Computed values

HSE06+D3 gives chlorofluoromethane (CH<sub>2</sub>ClF) (P2<sub>1</sub>) (at a pressure of 1 GPa) a lowest optical phonon at the zone centre (negative if imaginary) of 57.11 cm⁻¹.
SevenNet-l3i5 (machine-learned potential) gives YCoSi (P4/nmm) a lowest optical phonon at the zone centre (negative if imaginary) of 126.0 cm⁻¹.